{"compound": "NbTi3Ge4", "space_group": "Pmmm", "system": "+4.5% [100]/[001] shear strain", "method": "PBEsol", "calculated band gap [eV]": 0.0}
{"compound": "NaCoVF6", "space_group": "P321", "method": "PBE+U", "volume [Å3/atom]": 12}
{"compound": "SnGeO2", "space_group": "Cmc21", "method": "vdW-DF-cx", "volume [Å3/atom]": 16}
{"compound": "tin(IV) oxide", "space_group": "P3221", "method": "PBEsol", "remark": "doubtful: it includes the strain energy of another functional's geometry", "formation enthalpy [eV per atom]": -1.4, "experimental value": "SnO2 (rutile, P42/mnm): formation enthalpy = -138.8 kcal/mol"}
{"compound": "PbBiFeTiO6", "space_group": "Imm2", "system": "ε_biax = -1.5% in the (100) plane", "method": "LDA", "magnetic moment per atom [μB/atom]": 0.5}
{"compound": "zinc(II) chloride", "space_group": "R-3m", "system": "at 1 GPa", "method": "PBE+D3(BJ)", "length of lattice vector a [Å]": 3.532, "unit-cell parameter c [Å]": 17.03, "ρ [g cm⁻³]": 3.690, "nearest-neighbor distance averaged over all atoms [Å]": 2.458, "minimum distance from Zn to its nearest neighbors [Å]": 2.458, "distance from Zn to its farthest first-shell neighbor [Å]": 2.458, "experimental value": "ZnCl2 (phase not stated) at ambient pressure: density = 2.91 g/cm³ (specific gravity)"}
{"compound": "Zr10Sn7", "space_group": "P-31m", "method": "PBEsol", "mean density of states in a window of roughly ±0.4 eV centred on E_F [states/eV per atom]": 0.658}
{"compound": "Ta2MoCo9", "space_group": "R3m", "system": "ε_biax = -0.8% in the (0001) plane", "method": "PBEsol", "volume [Å3/atom]": 11}
{"compound": "Mg4STe3", "space_group": "P-4m2", "method": "HSE06@PBE", "calculated smallest valence-to-conduction band gap at the same k-point [eV]": 2.837}
{"compound": "lithium cesium chromate", "space_group": "F-43m", "method": "r2SCAN", "remark": "doubtful", "hole effective mass (harmonic mean over directions) [m_0]": 2.759}
{"compound": "CaMgCuO3", "space_group": "Imm2", "system": "at 8 GPa", "method": "MACE-MPA-0 (machine-learned potential)", "volume [Å3/atom]": 11}
{"compound": "GdMn4B4", "space_group": "P42/nmc", "method": "PBE+U", "formation enthalpy [eV per atom]": -0.3}
{"compound": "samarium sesquitelluride", "space_group": "Pnma", "method": "LDA", "magnetic moment per atom [μB/atom]": 2.1}
{"compound": "monoclinic KO3Cl", "space_group": "P21/m", "method": "PBEsol", "average electron effective mass [m_0]": 1.94}
{"compound": "Mn2AlNbS6", "space_group": "R3", "method": "LAK", "remark": "doubtful: it includes the strain energy of another functional's geometry", "formation enthalpy [eV per atom]": -1.0}
{"compound": "LuZn3PAs2", "space_group": "P-6m2", "system": "-0.5% axial strain in the [0001] direction", "method": "LDA", "length of lattice vector a [Å]": 4.327, "unit-cell parameter c [Å]": 10.16, "ρ [g cm⁻³]": 5.563, "nearest-neighbor distance averaged over all atoms [Å]": 2.348, "minimum distance from Lu to its nearest neighbors [Å]": 2.498, "distance from Lu to its farthest first-shell neighbor [Å]": 2.498}
{"compound": "KH2PO3S", "space_group": "Cm", "method": "LDA", "average electron effective mass [m_0]": 0.44}
{"compound": "NiCoB2", "space_group": "I-4m2", "method": "r2SCAN", "mean density of states in a window of roughly ±0.2 eV centred on E_F [states/eV per atom]": 0.312}
{"compound": "SnAl2HfO6", "space_group": "R3", "method": "MACE-MPA-0 (machine-learned potential)", "C44 [GPa]": 48.74, "ν_H": 0.320, "v_L (polycrystal) [km/s]": 6.062, "transverse acoustic velocity v_T in polycrystalline form [km/s]": 3.119, "θ_D^el [K]": 466.2}
{"compound": "Ge3Si3N8", "space_group": "C2", "system": "ε_biax = -1% in the (010) plane", "method": "PBE0@PBE", "calculated band gap [eV]": 5.3}
{"compound": "CaCd2As2", "space_group": "P-3m1", "method": "PBE", "Voigt–Reuss–Hill shear modulus [GPa]": 28.97, "modulus of elasticity (Hill average) [GPa]": 72.77, "C11 [GPa]": 98.10, "C12 [GPa]": 33.95, "C13 [GPa]": 27.16}
{"compound": "GeSi5", "space_group": "Pmma", "system": "at 3 GPa", "method": "PBE", "min. optical phonon freq. at Γ (imag. as negative) [cm-1]": 81.00}
{"compound": "H12CuGeN2O6", "space_group": "P-1", "method": "PBEsol+D3", "magnetic moment per atom [μB/atom]": 0.0}
{"compound": "SnGeSiS6", "space_group": "Cc", "method": "SCAN", "remark": "doubtful: it includes the strain energy of another functional's geometry", "formation enthalpy [eV per atom]": -0.5}